Cs2Rb4ZnFeO5 (space group Cm) by r²SCAN+U => me* (DOS) 0.45 m_0, effective density of states in the conduction band at 300 K 7.7e+18 per cm³, spacing of the two lowest conduction bands in the spin channel of the CBM 0.83 eV, mh* (DOS) 20 m_0, VB effective density of states at 300 K 2.2e+21 per cm³, spacing between the uppermost valence band and the next one of like spin 0.00 eV
C16H9ClF3N3O2 (space group Pc) by r²SCAN+rVV10 => me* (DOS) 7.9 m_0, effective density of states in the conduction band at 300 K 5.6e+20 per cm³, energy distance from the lowest conduction band to the next 0.00 eV, hole mass 5.9 m_0, mh* (DOS) 6.6 m_0, VB effective density of states at 300 K 4.2e+20 per cm³
CsKFeBr4 (space group P-1) by r²SCAN+U+rVV10 => me* (DOS) 23 m_0, effective density of states in the conduction band at 300 K 2.8e+21 per cm³, spacing of the two lowest conduction bands in the spin channel of the CBM 0.00 eV, hole mass 32 m_0, mh* (DOS) 12 m_0, VB effective density of states at 300 K 1.1e+21 per cm³
Pd2PoO4 (space group I41/a) by r²SCAN => me* (DOS) 2.7 m_0, effective density of states in the conduction band at 300 K 1.1e+20 per cm³, energy distance from the lowest conduction band to the next 0.66 eV, hole mass 1.3 m_0, mh* (DOS) 8.8 m_0, VB effective density of states at 300 K 6.6e+20 per cm³